Simulation summary

HSE06 hybrid DFT gives a (11-20)-oriented surface of Cl6 Ir1 Na1 Rb2 (space group P-3m1) (7.0 Å film) a mean nearest-neighbour distance of 2.567 angstrom, an extent of the slab's atomic coordinates along the surface normal of 6.498 angstrom and a separation of the closest pair of atoms of 2.345 angstrom. HSE06 hybrid DFT gives the (001) surface of Np2Se5 (space group P42/nmc) (10.3 Å film) (remark: doubtful: the k-mesh, or the interpolation on it, may be too coarse) a largest on-site spin moment of 3.660 μ_B. r2SCAN meta-GGA predicts that a neutral Zn vacancy defect (site 3 of 4) in Sr3 Zn11 (space group C2/m) (28-atom cell, Sr-rich) has an energy of formation of 0.4 eV. HSE06 hybrid DFT predicts that a neutral Tl vacancy defect in Cu1 Hf1 Se3 Tl1 (space group Cmcm) (36-atom cell, from the pure elements) (remark: doubtful: it includes the strain energy of another functional's geometry) has an energy of formation of 1.2 eV. r2SCAN+D3(BJ) predicts that a 2D sheet of Ni2 P1 Te2 (space group P6₃/mmc) (1 layer) (remark: doubtful) has an E_vac − EF of 4.4 eV. DFT (PBEsol) predicts that a (110)-oriented surface of F1 Mo1 O4 Sc1 (space group C2/m) (10.5 Å film) has a theoretical smallest direct gap of 3.627 eV. HSE06 hybrid DFT gives a (100) slab of Fr2 I4 Sn1 (about 9 Å thick (on the ordered crystal's own axes), with Cl for the outermost I) a theoretical bandgap energy of 1.9 eV. PET-OMAD-S (machine-learned potential) gives Zr2TiN (space group Immm) a shear modulus (VRH average) of 60.85 GPa, an E_VRH of 157.3 GPa, a νH of 0.293, a vL (polycrystal) of 5.807 km/s, a polycrystalline shear wave velocity of 3.143 km/s and a θD from elastic constants of 410.5 K. HSE03 predicts that a (010)-oriented surface of Ag5 Se1 Te2 (space group C2/c) (13.4 Å film) has a theoretical bandgap energy of 0.0 eV. r2SCAN+D3(BJ) gives a Sn atom occupying a Ga lattice site (site 4 of 4) in Al2 Ga4 P3 Sb3 (space group P3m1) (1 in 12) (remark: doubtful) a substitution energy of 1.0 eV. optPBE-vdW predicts that delafossite CuInO₂ has a shear modulus (VRH average) of 35.67 GPa, an E_VRH of 97.28 GPa, a C11 of 162.9 GPa, a C12 of 67.59 GPa, a C13 of 90.05 GPa and a C33 of 302.2 GPa. r2SCAN+D3(BJ) gives a neutral S vacancy (site 1 of 2) in TeS (space group P212121) (32-atom cell, S-rich) an energy of formation of 0.4 eV.